{"formula": "InGaZnO4 in the amorphous state", "case": "O atom (of a hydroxyl; neighbours Ga at 1.87 Å (which has 4 O), Zn at 2.09 Å (4 O), Zn at 2.09 Å (4 O); H at 1.000 Å; 1.0 Å from the defect) at interstitial H (charge +1; as a hydroxyl; nearest metals Ga at 2.5 Å, Zn at 2.5 Å, Zn at 2.5 Å, Zn at 2.6 Å and Ga at 3.0 Å), broadening width 1 eV, energies corrected to reproduce the experimental peak in ZnO", "xc": "r2SCAN with half a core hole", "remark": "not checked against measurements; a learned potential made the glass", "peak cross-section of the O K-edge absorption (the only peak) [Mb]": 1.94}